DFT results

[r2SCAN+rVV10] HF-adsorbed α-cristobalite SiO₂(101) (0.6 molecules/nm² on a surface already bearing 4.9 F/nm²), 1.63 nm² cell (remark: a rebuilt layer, which a real surface needn't reach): mean Bader charge before the modification (lifted surface O bonded to 1 H of the added atoms) = -1.68 e, mean Bader charge after the modification (lifted surface O bonded to 1 H of the added atoms) = -1.44 e, mean length of the intact back bonds to Si before the modification (lifted surface O bonded to 1 H of the added atoms) = 1.615 Å, mean length of the intact back bonds to Si after the modification (lifted surface O bonded to 1 H of the added atoms) = 1.607 Å
[r2SCAN+rVV10] hydroxylated monoclinic HfO2(001), with 7.6 bridging OH per nm², after replacing 3.8 OH per nm² by Br, 1.05 nm² cell: mean Bader charge before the modification (surface Hf bonded to 1 Br of the added atoms) = 2.70 e, mean Bader charge after the modification (surface Hf bonded to 1 Br of the added atoms) = 2.64 e, mean length of the intact back bonds to O before the modification (surface Hf bonded to 1 Br of the added atoms) = 2.129 Å, mean length of the intact back bonds to O after the modification (surface Hf bonded to 1 Br of the added atoms) = 2.093 Å
[r2SCAN+rVV10] initially bare InP(110), after adsorbing 5.4 Cl per nm², 1.47 nm² cell (remark: a rebuilt layer, which a real surface needn't reach): mean Bader charge before the modification (lifted surface In bonded to 2 Cl of the added atoms) = 0.87 e, mean Bader charge after the modification (lifted surface In bonded to 2 Cl of the added atoms) = 1.29 e, mean length of the intact back bonds to P before the modification (lifted surface In bonded to 2 Cl of the added atoms) = 2.509 Å, mean length of the intact back bonds to P after the modification (lifted surface In bonded to 2 Cl of the added atoms) = 2.648 Å
[r2SCAN+rVV10] initially bare wurtzite ZnO(101̄0) slab with 1.5 adsorbed HF per nm², 1.34 nm² cell: mean Bader charge before the modification (surface O bonded to 1 H of the added atoms) = -1.24 e, mean Bader charge after the modification (surface O bonded to 1 H of the added atoms) = -1.29 e, mean length of the intact back bonds to Zn before the modification (surface O bonded to 1 H of the added atoms) = 1.885 Å, mean length of the intact back bonds to Zn after the modification (surface O bonded to 1 H of the added atoms) = 1.999 Å
[r2SCAN+rVV10] initially bare AlN(10-10), after replacing 6.5 N per nm² by 3 F each, 0.93 nm² cell (remark: a rebuilt layer, which a real surface needn't reach): mean Bader charge before the modification (surface Al bonded to 1 F of the added atoms) = 2.49 e, mean Bader charge after the modification (surface Al bonded to 1 F of the added atoms) = 2.52 e, mean length of the intact back bonds to N before the modification (surface Al bonded to 1 F of the added atoms) = 1.868 Å, mean length of the intact back bonds to N after the modification (surface Al bonded to 1 F of the added atoms) = 1.854 Å
[r2SCAN+rVV10] initially bare Si0.5Ge0.5(100), with buckled dimers (p(2×2)), after adsorbing 1.6 HCl per nm², 1.23 nm² cell (remark: one random arrangement of the alloy): mean Bader charge before the modification (surface Si bonded to 1 Cl of the added atoms) = 0.11 e, mean Bader charge after the modification (surface Si bonded to 1 Cl of the added atoms) = 0.91 e, mean length of the intact back bonds to Ge, Si before the modification (surface Si bonded to 1 Cl of the added atoms) = 2.385 Å, mean length of the intact back bonds to Ge, Si after the modification (surface Si bonded to 1 Cl of the added atoms) = 2.420 Å
[r2SCAN+rVV10] initially bare bixbyite In2O3(111), after replacing 6.8 O per nm² by S, 1.78 nm² cell: mean Bader charge before the modification (surface In bonded to 3 S of the added atoms) = 1.93 e, mean Bader charge after the modification (surface In bonded to 3 S of the added atoms) = 1.59 e, mean length of the intact back bonds to O before the modification (surface In bonded to 3 S of the added atoms) = 2.262 Å, mean length of the intact back bonds to O after the modification (surface In bonded to 3 S of the added atoms) = 2.263 Å
[r2SCAN+rVV10] hydroxylated anatase TiO2(001), with 4.7 terminal OH per nm², after replacing 4.7 OH per nm² by Cl, 1.28 nm² cell: mean Bader charge before the modification (surface Ti bonded to 1 Cl of the added atoms) = 2.31 e, mean Bader charge after the modification (surface Ti bonded to 1 Cl of the added atoms) = 2.27 e, mean length of the intact back bonds to O before the modification (surface Ti bonded to 1 Cl of the added atoms) = 1.925 Å, mean length of the intact back bonds to O after the modification (surface Ti bonded to 1 Cl of the added atoms) = 1.932 Å
[r2SCAN+rVV10] initially bare Cu(100), after adsorbing 1.0 H per nm², 1.01 nm² cell: mean Bader charge before the modification (surface Cu bonded to 1 H of the added atoms) = -0.02 e, mean Bader charge after the modification (surface Cu bonded to 1 H of the added atoms) = 0.06 e, mean length of the intact back bonds to Cu before the modification (surface Cu bonded to 1 H of the added atoms) = 2.499 Å, mean length of the intact back bonds to Cu after the modification (surface Cu bonded to 1 H of the added atoms) = 2.509 Å
[r2SCAN+rVV10] initially bare α-MoO3(010), after adsorbing 7.0 HF per nm², 1.29 nm² cell (remark: a rebuilt layer, which a real surface needn't reach; the slab may be too thin): mean Bader charge before the modification (surface Mo bonded to 1 F of the added atoms) = 2.80 e, mean Bader charge after the modification (surface Mo bonded to 1 F of the added atoms) = 2.89 e, mean length of the intact back bonds to O before the modification (surface Mo bonded to 1 F of the added atoms) = 1.952 Å, mean length of the intact back bonds to O after the modification (surface Mo bonded to 1 F of the added atoms) = 1.900 Å
[r2SCAN+rVV10] initially clean α-Al₂O₃(0001) surface after adsorption of 15.3 HF molecules per nm², 1.37 nm² cell (remark: a rebuilt layer, which a real surface needn't reach): mean Bader charge before the modification (lifted surface Al bonded to 3 F of the added atoms) = 2.59 e, mean Bader charge after the modification (lifted surface Al bonded to 3 F of the added atoms) = 2.62 e, mean length of the intact back bonds to O before the modification (lifted surface Al bonded to 3 F of the added atoms) = 1.798 Å, mean length of the intact back bonds to O after the modification (lifted surface Al bonded to 3 F of the added atoms) = 1.843 Å
[r2SCAN+rVV10] initially clean m-ZrO₂(1̄11) with an adsorbed HBr density of 10.5 × 10¹⁴ cm⁻², 1.33 nm² cell (remark: a rebuilt layer, which a real surface needn't reach): mean Bader charge before the modification (surface O bonded to 1 H of the added atoms) = -1.32 e, mean Bader charge after the modification (surface O bonded to 1 H of the added atoms) = -1.31 e, mean length of the intact back bonds to Zr before the modification (surface O bonded to 1 H of the added atoms) = 2.146 Å, mean length of the intact back bonds to Zr after the modification (surface O bonded to 1 H of the added atoms) = 2.121 Å
[r2SCAN+rVV10] clean Al(100) surface after uptake of 9.4 F atoms/nm², 1.27 nm² cell (remark: a rebuilt layer, which a real surface needn't reach): mean Bader charge before the modification (surface Al bonded to 1 F of the added atoms) = 0.00 e, mean Bader charge after the modification (surface Al bonded to 1 F of the added atoms) = 0.50 e, mean length of the intact back bonds to Al before the modification (surface Al bonded to 1 F of the added atoms) = 2.842 Å, mean length of the intact back bonds to Al after the modification (surface Al bonded to 1 F of the added atoms) = 2.837 Å
[r2SCAN+rVV10] β-Si₃N₄(0001) with 6.0 OH per nm² and 6.0 NH per nm², after exchanging 6.0 OH per nm² for Cl, 1.50 nm² cell (remark: the starting surface has a lower form): mean Bader charge before the modification (surface Si bonded to 1 Cl of the added atoms) = 3.25 e, mean Bader charge after the modification (surface Si bonded to 1 Cl of the added atoms) = 3.18 e, mean length of the intact back bonds to N before the modification (surface Si bonded to 1 Cl of the added atoms) = 1.724 Å, mean length of the intact back bonds to N after the modification (surface Si bonded to 1 Cl of the added atoms) = 1.708 Å
[r2SCAN+rVV10] clean Mo(110) surface after uptake of 10.7 N atoms/nm², 0.84 nm² cell (remark: a rebuilt layer, which a real surface needn't reach): mean Bader charge before the modification (lifted surface Mo bonded to 3 N of the added atoms) = -0.07 e, mean Bader charge after the modification (lifted surface Mo bonded to 3 N of the added atoms) = 1.42 e, mean length of the intact back bonds to Mo before the modification (lifted surface Mo bonded to 3 N of the added atoms) = 2.723 Å, mean length of the intact back bonds to Mo after the modification (lifted surface Mo bonded to 3 N of the added atoms) = 2.726 Å
[r2SCAN+rVV10] initially bare amorphous InGaZnO4, after replacing 3.4 O per nm² by S, 1.16 nm² cell (remark: one patch of a glass that a learned potential made): mean Bader charge before the modification (surface Ga bonded to 1 S of the added atoms) = 1.91 e, mean Bader charge after the modification (surface Ga bonded to 1 S of the added atoms) = 1.73 e, mean length of the intact back bonds to O before the modification (surface Ga bonded to 1 S of the added atoms) = 1.884 Å, mean length of the intact back bonds to O after the modification (surface Ga bonded to 1 S of the added atoms) = 1.880 Å
[r2SCAN+rVV10] GaAs (110) surface, bare before adsorption, with 8.9 × 10¹⁴ Cl atoms/cm² adsorbed, 1.35 nm² cell (remark: a rebuilt layer, which a real surface needn't reach): mean Bader charge before the modification (lifted surface As bonded to 1 Cl of the added atoms) = -0.63 e, mean Bader charge after the modification (lifted surface As bonded to 1 Cl of the added atoms) = 0.52 e
[r2SCAN+rVV10] initially bare NiSi(010) surface (Pnma, shortest axis b) at an adsorbed I coverage of 7.1 nm⁻², 1.13 nm² cell (remark: a rebuilt layer, which a real surface needn't reach; the starting surface has a lower form): mean Bader charge before the modification (surface Ni bonded to 1 I of the added atoms) = -0.41 e, mean Bader charge after the modification (surface Ni bonded to 1 I of the added atoms) = -0.32 e, mean length of the intact back bonds to Si before the modification (surface Ni bonded to 1 I of the added atoms) = 2.285 Å, mean length of the intact back bonds to Si after the modification (surface Ni bonded to 1 I of the added atoms) = 2.294 Å
[r2SCAN+rVV10] reconstructed hydroxylated (0001) surface of hexagonal La₂O₃, carrying OH groups, following adsorption of 6.7 HCl per nm², 1.20 nm² cell (remark: a rebuilt layer, which a real surface needn't reach): mean Bader charge before the modification (surface O bonded to 1 H of the added atoms) = -1.37 e, mean Bader charge after the modification (surface O bonded to 1 H of the added atoms) = -1.35 e, mean length of the intact back bonds to La before the modification (surface O bonded to 1 H of the added atoms) = 2.452 Å, mean length of the intact back bonds to La after the modification (surface O bonded to 1 H of the added atoms) = 2.579 Å
[r2SCAN+rVV10] clean Ir(111) surface after uptake of 11.8 I atoms/nm², 0.76 nm² cell (remark: a rebuilt layer, which a real surface needn't reach): mean Bader charge before the modification (surface Ir bonded to 1 I of the added atoms) = -0.07 e, mean Bader charge after the modification (surface Ir bonded to 1 I of the added atoms) = -0.02 e, mean length of the intact back bonds to Ir before the modification (surface Ir bonded to 1 I of the added atoms) = 2.698 Å, mean length of the intact back bonds to Ir after the modification (surface Ir bonded to 1 I of the added atoms) = 2.695 Å
[r2SCAN+rVV10] initially bare Pd(111), after adsorbing 3.8 H per nm², 0.79 nm² cell (remark: its electronic state is in doubt; r2SCAN+rVV10's magnetism here may be an artefact): mean Bader charge before the modification (surface Pd bonded to 1 H of the added atoms) = -0.04 e, mean Bader charge after the modification (surface Pd bonded to 1 H of the added atoms) = 0.01 e, mean length of the intact back bonds to Pd before the modification (surface Pd bonded to 1 H of the added atoms) = 2.754 Å, mean length of the intact back bonds to Pd after the modification (surface Pd bonded to 1 H of the added atoms) = 2.762 Å
[r2SCAN+rVV10] RuAl (110) surface, bare before adsorption, with 12.0 × 10¹⁴ F atoms/cm² adsorbed, 1.00 nm² cell (remark: a rebuilt layer, which a real surface needn't reach; r2SCAN+rVV10's magnetism here may be an artefact): mean Bader charge before the modification (lifted surface Al bonded to 3 F of the added atoms) = 1.72 e, mean Bader charge after the modification (lifted surface Al bonded to 3 F of the added atoms) = 2.33 e, mean length of the intact back bonds to Ru before the modification (lifted surface Al bonded to 3 F of the added atoms) = 2.578 Å, mean length of the intact back bonds to Ru after the modification (lifted surface Al bonded to 3 F of the added atoms) = 2.633 Å
[r2SCAN+rVV10] NiAl (110) surface, bare before adsorption, with 17.3 × 10¹⁴ Br atoms/cm² adsorbed, 0.92 nm² cell (remark: a rebuilt layer, which a real surface needn't reach): mean Bader charge before the modification (lifted surface Al bonded to 4 Br of the added atoms) = 1.51 e, mean Bader charge after the modification (lifted surface Al bonded to 4 Br of the added atoms) = 2.36 e
[r2SCAN+rVV10] Si(110), with one H on each top Si atom, after adsorbing 0.8 HF per nm², 1.25 nm² cell (remark: a rebuilt layer, which a real surface needn't reach): mean Bader charge before the modification (surface Si bonded to 1 F of the added atoms) = 0.67 e, mean Bader charge after the modification (surface Si bonded to 1 F of the added atoms) = 1.53 e, mean length of the intact back bonds to Si before the modification (surface Si bonded to 1 F of the added atoms) = 2.344 Å, mean length of the intact back bonds to Si after the modification (surface Si bonded to 1 F of the added atoms) = 2.369 Å